Simulation summary

## alpha-quartz SiO2 in P3221, S on O's site next to a vacancy of O, charge 0
r2SCAN meta-GGA results
Bader atomic charge at a single Si site (distance to defect centre: 4.4 Å): 3.23 e